Computed values

crystal & space group & case & theory & remark & result \\
\hline
ordered Hf$_{0.5}$Zr$_{0.5}$N (110) & P4/mmm & 4.5 Å thick film & rVV10 & - & near-Fermi-level density of states (DOS, window half-width ≈ 0.2 eV) 0.515 states/eV per atom \\
KCl & Immm & neutral Cl vacancy, biaxial ε$_∥$ = -1% on (110), 32 atoms/cell & DFT-PBEsol & - & mean outward relaxation of the nearest neighbours around the defect 0.021 Å; maximum host-atom displacement 0.027 Å \\
chalcopyrite AgGaSe2 & I-42d & (110) surface, 6.4 Å film & DFT-PBE & - & conduction band minimum below the vacuum level 4.15 eV \\
TiVCN (11$\bar{2}$0) & R3m & 8.8 Å thick film & DFT-PBEsol & - & work function Φ 3.84 eV \\
Ba$_2$S$_3$ (110) & I4$_1$md & 8.6 Å thick film & PET-MAD-S 1.6+D3(BJ) (machine-learned potential) & - & surface energy σ 0.60 J/m² \\
β-MgCl$_2$ & P$\bar{3}$m1 & two-dimensional crystal, 3 ML & DFT (LDA) & - & cleavage energy 0.17 J/m² \\
orthorhombic PdSe$_2$ & - & neutral Pd-on-Se antisite defect, 24-atom supercell, Pd-rich conditions & PET-OMat-S (machine-learned potential) & doubtful: it includes the strain energy of another functional's geometry & energy of formation 0.44 eV \\
ordered Al$_{0.25}$Ga$_{0.75}$N & Amm2 & - & DFT-PBEsol & - & enthalpy of formation -0.84 eV atom⁻¹ \\
ordered W$_{0.5}$Mo$_{0.5}$N & Imm2 & - & DFT-PBE & - & enthalpy of formation -0.20 eV atom⁻¹ \\
Cd3 S1 Se1 Te1 & P3m1 & neutral interstitial Cd, calculated in a cell of 24 atoms & DFT-PBE & doubtful & net magnetic moment of the simulation cell (spin only) 0.175 μ_B; largest local magnetic moment (spin contribution) 0.038 μ_B \\
Li4Mg2AuGa & R3m & (11-20) surface, 6.9 Å film & DFT-PBE & - & work function Φ 3.70 eV \\
Zr$_2$HfN$_4$ & I$\bar{4}$2d & - & PET-OMat-S (machine-learned potential) & - & enthalpy of formation -1.50 eV atom⁻¹ \\
A15 IrNb$_3$ & - & - & DFT-r2SCAN & - & near-Fermi-level density of states (DOS, window half-width ≈ 0.4 eV) 0.667 states/eV per atom \\
AlLi & I4$_1$/amd & neutral Al-on-Li antisite defect, biaxial ε$_∥$ = -0.75% on (001), 32 atoms/cell & DFT-PBEsol & - & mean outward relaxation of the nearest neighbours around the defect 0.014 Å; maximum host-atom displacement 0.029 Å \\
Zr$_2$HfS$_6$ & P$\bar{3}$m1 & - & r2SCAN+D3(BJ) & - & calculated largest energy gap near the Fermi level 1.180 eV; calculated HOMO-LUMO gap 1.180 eV \\
BN & P$\bar{6}$m2 & two-dimensional crystal, 3 ML & rev-vdW-DF2 & - & average nearest-neighbor distance 1.449 Å; height difference Δz between the highest and lowest atoms 6.549 Å; avg. interlayer spacing 3.274 Å \\
CuAu-ordered GaAlAs2 & P-4m2 & - & GW (G0W0 from PBEsol) & - & calculated bandgap 1.67 eV \\
Al$_2$SiO$_5$ & Pnnm & Zn atom occupying an Al lattice site (5-fold site), 1 in every 8 substituted & SevenNet-0+D3(BJ) (machine-learned potential) & - & substitution energy E$_{sub}$ 5.82 eV \\
Zn$_2$HgCdS$_4$ & P3m1 & - & PET-OMat-S (machine-learned potential) & - & modulus of rigidity (Hill average) 22.49 GPa; Hill Young's modulus E$_H$ 59.75 GPa; single-crystal elastic constant C11 84.81 GPa; single-crystal elastic constant C12 42.94 GPa; single-crystal elastic constant C13 39.45 GPa; single-crystal elastic constant C33 112.2 GPa \\
AlInCdO$_4$ & R3m & neutral In vacancy, 28 atoms per supercell & DFT-PBEsol & - & mean outward relaxation of the nearest neighbours around the defect 0.199 Å; maximum host-atom displacement 0.268 Å \\
ZrHfCN & P4/mmm & - & DFT-r2SCAN & - & near-Fermi-level density of states (DOS, window half-width ≈ 0.4 eV) 0.213 states/eV per atom \\
KO3Br & R3m & (11-20) surface, 11.8 Å film & WC & doubtful: it includes the strain energy of another functional's geometry & surface energy σ 0.14 J/m² \\
Mg2BrCl3 & C2/m & sheet, 1 layer & r2SCAN+rVV10 & - & ionization energy 8.24 eV \\
La2Ru6InSi3 & Pmm2 & Lu substituting for La (next to 2 In, 2 La, 12 Ru and 4 Si), 1 in 4 & DFT-PBEsol & - & cell parameter a 3.678 Å; length of lattice vector b 5.552 Å; c-axis length 10.03 Å; mean distance between the dopant and its 20 nearest neighbours 3.432 Å; relative change in volume per atom -1.601 % \\